According to HSE06, V_O with 2 added H near the a-Al₂O₃/a-InGaZn₄O₇ interface (1.0 Å into the amorphous InGaZn4O7 from interface 1) (remark: one site in one model; a lower structure may be missing; not checked against measurements) has a dissociation energy into 2 separate interstitial H atoms 6.9 Å into amorphous InGaZn₄O₇ (positive if bound), Fermi level at the conduction band minimum of amorphous InGaZn₄O₇ of -0.64 eV.